## chalcopyrite ZnSnP2
the relaxation of a second structure type (r²SCAN) results
ΔEg (DFT) for the transition to the α-NaFeO2-type phase: -1.25 eV
relative volume change on going to the α-NaFeO2-type phase: -17.9 %

## CdSiP2 (I-42d, tetragonal)
the relaxation of a second structure type (r²SCAN) results
ΔEg (DFT) for the transition to the α-NaFeO2-type phase: -1.61 eV
relative volume change on going to the α-NaFeO2-type phase: -18.2 %